51R-SiC
functional: BLYP
remark: doubtful: it includes the strain energy of another functional's geometry
formation energy: -0.3 eV per atom
observed: SiC (phase not stated): formation enthalpy -65.3 kJ/mol (298 K)

MoRu (P-6m2)
functional: r²SCAN
lowest optical phonon at the zone centre (negative if imaginary): 131.1 cm⁻¹